Computed values

We ran PBEsol on Ca3MoO6 (R-3) and found that its formation energy is -2.8 eV per atom.
We ran HSE06 on Sr₂Mn₂OS₂F₂ (I4/mmm) and found that its formation energy is -2.6 eV per atom.
When YAgSeTe (R-3m) is calculated with PET-OMat-S (machine-learned potential), the formation energy is -1.1 eV per atom.
When Pt₅Ag₃ (R-3m) is calculated with HSE06 (remark: doubtful: it includes the strain energy of another functional's geometry), the formation energy is -0.1 eV per atom.
We ran HSE06 on Nb2PtNi (I4/mmm) and found that its formation energy is -0.4 eV per atom.
When AlZrCN (R3m) is calculated with RPA@r²SCAN, the formation energy is -0.9 eV per atom.
When YCu₂GeP (I4mm) is calculated with r2SCAN, the formation energy is -0.6 eV per atom.
When TaNbCN (P-6m2) is calculated with MS1, the formation energy is -0.6 eV per atom.
We ran r2SCAN on Nb2RhNiCu2Al2 (P-4m2) and found that its formation energy is -0.4 eV per atom.
When GaAl₂BN₄ (Pm) is calculated with r2SCAN, the formation energy is -1.1 eV per atom.
When Mg₄SeTe₃ (Cmmm) is calculated with PBEsol, the formation energy is -0.9 eV per atom.
When SbGa₃N₂As₂ (P3m1) is calculated with PBEsol, the formation energy is -0.1 eV per atom.